Calculated properties

crystal & symmetry & functional & bulk elastic modulus [GPa] \\
\hline
B2 ZrRu & Pm-3m & PBE & 183 \\